First-principles data

| compound | space group | case | method | ordering energy by a learned potential, in cells that it relaxed and DFT didn't [meV per atom] |
|---|---|---|---|---|
| BaPtGe3 | I4mm | pair: Ge Pt | a learned potential, in random cells that it relaxed and DFT didn't | 184 |
| MnCoPtAl | No. 216 | pair: Co Pt | a learned potential, in random cells that it relaxed and DFT didn't | 24 |
| Ni3Si | Pm-3m | - | a learned potential, in random cells that it relaxed and DFT didn't | 160 |
| Na2MgZnP2 | No. 115 | pair: Mg Zn | a learned potential, in random cells that it relaxed and DFT didn't | 9 |
| Li3V2O5 | No. 12 | pair: Li V | a learned potential, in random cells that it relaxed and DFT didn't | 49 |
| Tl2SrO4 | No. 227 | pair: Sr Tl | a learned potential, in random cells that it relaxed and DFT didn't | 37 |